Computed values

According to r2SCAN meta-GGA, YZnSn2 (P4/nmm) has an imaginary part of the interband dielectric function at 0.5 eV of 77, an imaginary part of the interband dielectric function at 0.75 eV of 31, an imaginary part of the interband dielectric function at 1 eV of 21, an imaginary part of the interband dielectric function at 1.25 eV of 16, an imaginary part of the interband dielectric function at 1.5 eV of 19 and an imaginary part of the interband dielectric function at 2 eV of 24. According to r²SCAN+rVV10, Y₃GaTe₂ (Immm) has an imaginary part of the interband dielectric function at 0.5 eV of 28, an imaginary part of the interband dielectric function at 0.75 eV of 21, an imaginary part of the interband dielectric function at 1 eV of 17, an imaginary part of the interband dielectric function at 1.25 eV of 16, an imaginary part of the interband dielectric function at 1.5 eV of 13 and an imaginary part of the interband dielectric function at 2 eV of 9.6. At the r2SCAN meta-GGA level, CaZn₅Al₇ (Imm2) shows an imaginary part of the interband dielectric function at 0.5 eV of 211, an imaginary part of the interband dielectric function at 0.75 eV of 125, an imaginary part of the interband dielectric function at 1 eV of 83, an imaginary part of the interband dielectric function at 1.25 eV of 59, an imaginary part of the interband dielectric function at 1.5 eV of 45 and an imaginary part of the interband dielectric function at 2 eV of 26. At the r2SCAN meta-GGA level, MgPdP (P6̄2m) shows an imaginary part of the interband dielectric function at 3 eV of 10 and an imaginary part of the interband dielectric function at 5 eV of 9.5. According to r2SCAN meta-GGA, NbRu₂Pd (P4/mmm) has an imaginary part of the interband dielectric function at 0.5 eV of 63, an imaginary part of the interband dielectric function at 0.75 eV of 40, an imaginary part of the interband dielectric function at 1 eV of 41, an imaginary part of the interband dielectric function at 1.25 eV of 35, an imaginary part of the interband dielectric function at 1.5 eV of 45 and an imaginary part of the interband dielectric function at 2 eV of 47. At the r2SCAN meta-GGA level, Na₂Sc₂Bi₂O (I4/mmm) shows an imaginary part of the interband dielectric function at 0.5 eV of 12, an imaginary part of the interband dielectric function at 0.75 eV of 10, an imaginary part of the interband dielectric function at 1 eV of 8.1, an imaginary part of the interband dielectric function at 1.25 eV of 6.7, an imaginary part of the interband dielectric function at 1.5 eV of 6.9 and an imaginary part of the interband dielectric function at 2 eV of 5.8. According to r²SCAN+rVV10, La₅AlTe₄ (I4/m) has an imaginary part of the interband dielectric function at 3 eV of 4.1 and an imaginary part of the interband dielectric function at 5 eV of 7.5. At the r2SCAN meta-GGA level, CrIrAl₂ (Fm3̄m) shows an imaginary part of the interband dielectric function at 3 eV of 13 and an imaginary part of the interband dielectric function at 5 eV of 8.0. According to r2SCAN meta-GGA, Ba₂Au₃Zn₄In (P4̄m2) has an imaginary part of the interband dielectric function at 3 eV of 7.1 and an imaginary part of the interband dielectric function at 5 eV of 6.1. At the r2SCAN meta-GGA level, Sc₈Ru₂Zn (Imm2) shows an imaginary part of the interband dielectric function at 3 eV of 17 and an imaginary part of the interband dielectric function at 5 eV of 6.7. According to r2SCAN meta-GGA, Ca₄Ir₈As₇ (P2₁/m) has an imaginary part of the interband dielectric function at 3 eV of 11 and an imaginary part of the interband dielectric function at 5 eV of 7.4. According to r2SCAN meta-GGA, Pt6Cu5In (P2/m) has an imaginary part of the interband dielectric function at 0.5 eV of 53, an imaginary part of the interband dielectric function at 0.75 eV of 37, an imaginary part of the interband dielectric function at 1 eV of 30, an imaginary part of the interband dielectric function at 1.25 eV of 26, an imaginary part of the interband dielectric function at 1.5 eV of 21 and an imaginary part of the interband dielectric function at 2 eV of 15. According to r2SCAN meta-GGA, Li₅Hg₄Pb (P4/mmm) has an imaginary part of the interband dielectric function at 3 eV of 3.9 and an imaginary part of the interband dielectric function at 5 eV of 2.2. According to r2SCAN meta-GGA, Sr2Pd4CuSb3 (P-4m2) has an imaginary part of the interband dielectric function at 0.5 eV of 46, an imaginary part of the interband dielectric function at 0.75 eV of 25, an imaginary part of the interband dielectric function at 1 eV of 21, an imaginary part of the interband dielectric function at 1.25 eV of 14, an imaginary part of the interband dielectric function at 1.5 eV of 14 and an imaginary part of the interband dielectric function at 2 eV of 12. At the r2SCAN meta-GGA level, Co₂MnGe (P4/mmm) shows an imaginary part of the interband dielectric function at 3 eV of 21 and an imaginary part of the interband dielectric function at 5 eV of 10. According to r2SCAN meta-GGA, TiRhZn2 (Pmmn) has an imaginary part of the interband dielectric function at 3 eV of 15 and an imaginary part of the interband dielectric function at 5 eV of 8.3. At the r²SCAN+U level, Cu₄MnCl₆F (F4̄3m) shows an imaginary part of the interband dielectric function at 0.5 eV of 4.7, an imaginary part of the interband dielectric function at 0.75 eV of 1.1, an imaginary part of the interband dielectric function at 1 eV of 0.39, an imaginary part of the interband dielectric function at 1.25 eV of 0.96, an imaginary part of the interband dielectric function at 1.5 eV of 0.04 and an imaginary part of the interband dielectric function at 2 eV of 0.10. According to r2SCAN meta-GGA, NiInSn (F-43m) has an imaginary part of the interband dielectric function at 3 eV of 12 and an imaginary part of the interband dielectric function at 5 eV of 8.2. According to r2SCAN meta-GGA, YZrGa₆ (P4/mmm) has an imaginary part of the interband dielectric function at 3 eV of 16 and an imaginary part of the interband dielectric function at 5 eV of 8.5. According to r2SCAN meta-GGA, CrAl₂ (Pnma) has an imaginary part of the interband dielectric function at 0.5 eV of 84, an imaginary part of the interband dielectric function at 0.75 eV of 58, an imaginary part of the interband dielectric function at 1 eV of 40, an imaginary part of the interband dielectric function at 1.25 eV of 35, an imaginary part of the interband dielectric function at 1.5 eV of 32 and an imaginary part of the interband dielectric function at 2 eV of 22. According to r2SCAN meta-GGA, Sc₂SbS (R3m) has an imaginary part of the interband dielectric function at 0.5 eV of 11, an imaginary part of the interband dielectric function at 0.75 eV of 9.5, an imaginary part of the interband dielectric function at 1 eV of 9.0, an imaginary part of the interband dielectric function at 1.25 eV of 17, an imaginary part of the interband dielectric function at 1.5 eV of 21 and an imaginary part of the interband dielectric function at 2 eV of 15. At the r2SCAN meta-GGA level, La7Ru2Ga2 (Imm2) shows an imaginary part of the interband dielectric function at 0.5 eV of 68, an imaginary part of the interband dielectric function at 0.75 eV of 63, an imaginary part of the interband dielectric function at 1 eV of 44, an imaginary part of the interband dielectric function at 1.25 eV of 36, an imaginary part of the interband dielectric function at 1.5 eV of 30 and an imaginary part of the interband dielectric function at 2 eV of 26. According to r2SCAN meta-GGA, Sr₈Cu₃In₄N₅ (Immm) has an imaginary part of the interband dielectric function at 3 eV of 13 and an imaginary part of the interband dielectric function at 5 eV of 3.7. According to r2SCAN meta-GGA, Sr3Rh8B6 (Fmmm) has an imaginary part of the interband dielectric function at 3 eV of 11 and an imaginary part of the interband dielectric function at 5 eV of 7.0. At the r2SCAN meta-GGA level, Pd₈Bi₂Se (C2/m) shows an imaginary part of the interband dielectric function at 0.5 eV of 70, an imaginary part of the interband dielectric function at 0.75 eV of 50, an imaginary part of the interband dielectric function at 1 eV of 37, an imaginary part of the interband dielectric function at 1.25 eV of 30, an imaginary part of the interband dielectric function at 1.5 eV of 26 and an imaginary part of the interband dielectric function at 2 eV of 21. At the r2SCAN meta-GGA level, PdAu₆ (P4/mmm) shows an imaginary part of the interband dielectric function at 0.5 eV of 40, an imaginary part of the interband dielectric function at 0.75 eV of 28, an imaginary part of the interband dielectric function at 1 eV of 31, an imaginary part of the interband dielectric function at 1.25 eV of 18, an imaginary part of the interband dielectric function at 1.5 eV of 16 and an imaginary part of the interband dielectric function at 2 eV of 14. At the r2SCAN meta-GGA level, HfRuIrGa (F4̄3m) shows an imaginary part of the interband dielectric function at 3 eV of 13 and an imaginary part of the interband dielectric function at 5 eV of 18. According to r²SCAN+rVV10, La₅SnTe₄ (I4/m) has an imaginary part of the interband dielectric function at 3 eV of 4.9 and an imaginary part of the interband dielectric function at 5 eV of 8.1. According to r2SCAN meta-GGA, Nb₃CoAl₃Ge₂ (P6̄2m) has an imaginary part of the interband dielectric function at 3 eV of 15 and an imaginary part of the interband dielectric function at 5 eV of 14. At the r2SCAN meta-GGA level, NiRhPtSn (F4̄3m) shows an imaginary part of the interband dielectric function at 3 eV of 12 and an imaginary part of the interband dielectric function at 5 eV of 7.6. At the r2SCAN meta-GGA level, Pt₂Ag₃Au₄ (C2/m) shows an imaginary part of the interband dielectric function at 0.5 eV of 75, an imaginary part of the interband dielectric function at 0.75 eV of 43, an imaginary part of the interband dielectric function at 1 eV of 34, an imaginary part of the interband dielectric function at 1.25 eV of 24, an imaginary part of the interband dielectric function at 1.5 eV of 20 and an imaginary part of the interband dielectric function at 2 eV of 15. At the r2SCAN meta-GGA level, LaAu8Zn4 (I4/mmm) shows an imaginary part of the interband dielectric function at 3 eV of 5.9 and an imaginary part of the interband dielectric function at 5 eV of 5.9.